First-principles data

Compound & Space group & Case & experiment & Theory & Remark & Effective mass of electrons [m_0] \\
\hline
BaLi2Se2 & I4/mmm & - & - & PBE & doubtful & 0.48 \\
aluminum orthotantalate (AlTaO$_{4}$) & No. 65 & - & - & PBE & - & 0.87 \\
InGaS2 & P-6m2 & on the lattice of InGaSe2 & - & LDA & - & 0.14 \\
SnHfSiO$_{6}$ & No. 3 & uniaxial strain ∥ [010]: +3%, transverse dimensions constant & - & LDA & - & 0.80 \\
Ag$_{2}$KInF$_{6}$ & No. 225 & - & - & PBEsol & - & 0.51 \\
K$_{3}$Cu$_{3}$As$_{2}$ & No. 166 & (0001) plane strained biaxially by -3% & - & r²SCAN & - & 0.31 \\
Sn$_{5}$MgO$_{6}$ & No. 99 & ε$_{biax}$ = +1.6% in the (001) plane, all other strains zero & - & PBE+D3(BJ) & - & 0.36 \\
HgSnS$_{3}$ & No. 148 & - & - & LDA & - & 0.08 \\
PbAg$_{2}$O$_{2}$ & No. 141 & - & - & r²SCAN & - & 0.32 \\
MgZnO$_{2}$ & No. 31 & (001) plane strained biaxially by +2% & - & PBEsol & - & 0.26 \\
RbSr$_{2}$AsI$_{2}$ & No. 187 & - & - & PBEsol & - & 0.22 \\
Rb$_{4}$SrSe$_{2}$F$_{2}$ & No. 123 & - & - & PBE+D3(BJ) & - & 0.40 \\
GeSSe & No. 24 & - & - & LDA & doubtful: it relaxed to a cell whose proportions differ from the given one's by over 8% & 0.41 \\
In4Se3S & P-3m1 & P-3m1 order with 17% unlike pairs & - & PBEsol+D3(BJ) & - & 0.09 \\
Y3Sc2Ga3N8 & Cm & - & - & r²SCAN+rVV10 & - & 0.67 \\
dipotassium telluride (K$_{2}$Te) & No. 225 & - & - & AM05 & - & 0.31 \\
trigonal Al2LuYO6 & P-3m1, no. 164 & - & - & mBJ & - & 0.47 \\
Sr2AlTaO6 & P4/mmm & - & - & r²SCAN & doubtful & 0.43 \\
ZnGa$_{6}$SiN$_{8}$ & No. 111 & shear strain of +3.6% between the [110] and [001] directions & - & AM05 & - & 0.19 \\
Na2H8AsPO10 & Pm & at 9 GPa & - & r²SCAN & - & 0.69 \\
CsRbTeI$_{6}$ & No. 216 & under uniaxial strain of +4.5% in the [001] direction & - & PBE & - & 0.33 \\
SrO & P4/nmm & - & SrO (Fm-3m): electron mass = 0.77 m_e (polaron, Hall mobility) & PBE+D3(BJ) & - & 0.38 \\
ScAlAs2 & P3m1 & - & - & PBE & - & 0.74 \\
YScInN3 & P3m1 & +4.5% shear strain between [11-20] and [1-100] & - & vdW-DF2 & - & 0.49 \\